First-principles data

CuZnO2 in R-3m, #166 by SevenNet-l3i5 (machine-learned potential) → total energy with respect to the R3m structure 73.77 meV per atom
4H-carborundum by LDA → total energy with respect to the R3m structure -0.39 meV per atom